First-principles data

BN (space group F-43m), C on B's site next to Si on B's site, charge +1, spin 1/2, about Cs symmetry, nucleus: B with 4 N at 1.54 to 1.57 Å, 2.32 Å from the atom with the most spin / r2SCAN on HSE06 geometries (remark: this charge is never the stable one; in a test radical the isotropic part was over 25% off the all-electron value) / isotropic ¹¹B hyperfine coupling a: 19.4 MHz / axial ¹¹B hyperfine coupling b (A∥ = a + 2b): 1.37 MHz
cubic Y₂O₃ (space group Ia-3), N_O–N_O center, charge +2, spin 1, about C2 symmetry, nucleus: Y with 5 O at 2.17 to 2.28 Å and 1 N at 2.56 Å, 2.56 Å from the atom with the most spin, mean of 4 alike / r2SCAN on HSE06 geometries (remark: the isotropic part lacks core polarization) / isotropic ⁸⁹Y hyperfine coupling a: -10.1 MHz / axial ⁸⁹Y hyperfine coupling b (A∥ = a + 2b): -1.44 MHz